Calculated properties

When SnBaP₂O₈ (space group C2/m) (+2.4% uniaxial strain along [001]) is calculated with DFT-PBEsol (remark: doubtful), the orientationally averaged effective hole mass (harmonic average) is 2.225 m0.
When TaAu₃S₂Te₂ (space group Cmm2) (-2.4% biaxial strain in the (010) plane) is calculated with SCAN, the orientationally averaged effective hole mass (harmonic average) is 0.260 m0, the ΔE vs. the undeformed cell is 8.876 meV atom⁻¹ and the mean in-plane normal stress in the tension-positive convention is -2.232 GPa.